formula  space group  functional  result
tetragonal SnV₄O₉ (tin vanadium oxide)  P4/n, no. 85  r²SCAN+U  calculated energy gap 2.10 eV
cubic Sc-Fe-Ga compound Sc₆Fe₁₆Ga₇  Fm3̄m, no. 225  r²SCAN  mean linear thermal expansion coefficient at 300 K within the full quasi-harmonic approximation (r2SCAN) 9.6 ×10⁻⁶ K⁻¹; degree of cancellation of the positive thermal expansivity contribution by negative-γ phonon modes at T = 300 K (r2SCAN meta-GGA) 7 %; r2SCAN-estimated thermal pressure coefficient αK_T at high temperature 3.21 MPa/K